[r²SCAN+rVV10] Ti3SiC2(10-12) deposited on cubic TaN(100): separation work = 3.18 J/m2, minimum interfacial distance = 1.95 angstrom, work function difference (film minus the substrate) = 1.52 eV
[r²SCAN+rVV10] P21/m TiS3(001) on R-3c Al2O3(11-23), fit 3: separation work = 0.623 J/m2, minimum interfacial distance = 2.44 angstrom, potential step due to the interface dipole = -0.846 eV
[r²SCAN+rVV10] Pd4S(100) deposited on Ca2SnO4(010) (remark: this method failed a lab check: work of separation): separation work = 1.84 J/m2
[r²SCAN+rVV10] Ag3AsS3(11-20) deposited on InSe(0001) (P6_3/mmc): separation work = 0.266 J/m2, minimum interfacial distance = 2.72 angstrom, potential step due to the interface dipole = 0.642 eV
[r²SCAN+rVV10] Pm-3m ZrRh3(110) on Pnma SrZrO3(010) (remark: this method failed a lab check: work of separation): separation work = 2.08 J/m2
[r²SCAN+rVV10] ScTaO4(010) deposited on ZnO(10-10): separation work = 1.91 J/m2, minimum interfacial distance = 1.97 angstrom, potential step due to the interface dipole = -0.431 eV
[r²SCAN+rVV10] LaOF(100) deposited on VFeSb(110): separation work = 1.72 J/m2, minimum interfacial distance = 1.84 angstrom, potential step due to the interface dipole = -2.46 eV
[r²SCAN+rVV10] ZrN(100) deposited on LiI(100), fit 2 (remark: this method failed a lab check: work of separation): separation work = 0.411 J/m2
[r²SCAN+rVV10] OsAl2(001) deposited on SnO2(100): separation work = 3.37 J/m2, minimum interfacial distance = 1.79 angstrom, potential step due to the interface dipole = -2.37 eV
[r²SCAN+rVV10] MgF2(100) deposited on ZrSiO4(110), fit 2: separation work = 1.85 J/m2, minimum interfacial distance = 2.02 angstrom, potential step due to the interface dipole = -0.174 eV
[r²SCAN+rVV10] Im-3m Na(110) on P2/c GdTaO4(001) (remark: this method failed a lab check: work of separation): separation work = 0.567 J/m2
[r²SCAN+rVV10] tetragonal YSi2(001) deposited on BaNbO3(100): separation work = 2.01 J/m2, minimum interfacial distance = 2.01 angstrom, work function difference (film minus the substrate) = 2.12 eV
[r²SCAN+rVV10] MgI2(01-11) deposited on NaErS2(10-14): separation work = 0.485 J/m2, minimum interfacial distance = 2.49 angstrom, potential step due to the interface dipole = 0.711 eV
[r²SCAN+rVV10] Au(111) bonded to Al-ended LiAlO2(101) (γ-LiAlO2 type) (remark: this method failed a lab check: a work of adhesion's change between two substrates): ideal work of separation (W_sep) = 0.910 J/m2, W_adh (upper limit 2 × metal surface energy) = 0.911 J/m2, wetting angle = 105 deg
[r²SCAN+rVV10] SrHBr(001) deposited on MgO(100): separation work = 0.277 J/m2, minimum interfacial distance = 3.15 angstrom, potential step due to the interface dipole = -0.242 eV
[r²SCAN+rVV10] Pt(111) deposited on MgTiO3(0001) (remark: this method failed a lab check: work of separation): separation work = 1.23 J/m2
[r²SCAN+rVV10] Si(100) deposited on CaPtF6(11-20): separation work = 4.03 J/m2, minimum interfacial distance = 1.60 angstrom, potential step due to the interface dipole = -0.907 eV
[r²SCAN+rVV10] InN(0001)A deposited on V2O5(001): separation work = 1.49 J/m2, minimum interfacial distance = 1.39 angstrom
[r²SCAN+rVV10] SnF4(001) deposited on PbS(100): separation work = 0.354 J/m2, minimum interfacial distance = 2.68 angstrom, potential step due to the interface dipole = 2.65 eV
[r²SCAN+rVV10] TiSi2(111) (Fddd) deposited on YAg(110): separation work = 2.51 J/m2, minimum interfacial distance = 2.50 angstrom, work function difference (film minus the substrate) = 1.19 eV
[r²SCAN+rVV10] cubic GaN(110) deposited on hexagonal MoTe2(0001): separation work = 0.495 J/m2, minimum interfacial distance = 3.03 angstrom, potential step due to the interface dipole = 0.658 eV
[r²SCAN+rVV10] FeNi(100) deposited on CdSnAs2(110) (remark: this method failed a lab check: work of separation): separation work = 2.82 J/m2
[r²SCAN+rVV10] HfSi2(021) deposited on Al(111): separation work = 2.02 J/m2, minimum interfacial distance = 2.41 angstrom, work function difference (film minus the substrate) = 0.810 eV
[r²SCAN+rVV10] Ca(111) bonded to TiC(001) (rock salt type): ideal work of separation (W_sep) = 1.62 J/m2, W_adh (upper limit 2 × metal surface energy) = 1.12 J/m2, wetting angle = 0 deg, interface spacing = 2.32 angstrom
[r²SCAN+rVV10] Pt2Si(112) deposited on ZrOS(110) (remark: this method failed a lab check: work of separation): separation work = 1.59 J/m2
[r²SCAN+rVV10] NiAl(110) bonded to LaAlO3(10−10) (rhombohedral perovskite type) (remark: this method failed a lab check: a work of adhesion's change between two substrates): ideal work of separation (W_sep) = 0.920 J/m2, W_adh (upper limit 2 × metal surface energy) = 0.920 J/m2, wetting angle = 123 deg
[r²SCAN+rVV10] Cu3Al(100) deposited on PtSn2(111): separation work = 1.72 J/m2, minimum interfacial distance = 2.62 angstrom, work function difference (film minus the substrate) = 0.554 eV
[r²SCAN+rVV10] fcc Co(111) deposited on V2B3(010): separation work = 4.62 J/m2, minimum interfacial distance = 2.36 angstrom, work function difference (film minus the substrate) = 0.993 eV
[r²SCAN+rVV10] cubic HfO2(111) deposited on TiO2(100) (P4_2/mnm): separation work = 1.64 J/m2, minimum interfacial distance = 1.79 angstrom, potential step due to the interface dipole = -0.660 eV
[r²SCAN+rVV10] I-42d MgGeP2(101) on F-43m ZnSe(110), fit 2: separation work = 0.671 J/m2, minimum interfacial distance = 2.32 angstrom, potential step due to the interface dipole = -0.824 eV
[r²SCAN+rVV10] SrSn2As2(0001) deposited on Cu3PSe4(010) (remark: this method failed a lab check: work of separation): separation work = 0.357 J/m2
[r²SCAN+rVV10] Sb(0001) deposited on Al5C3N(0001) (remark: this method failed a lab check: work of separation): separation work = 0.385 J/m2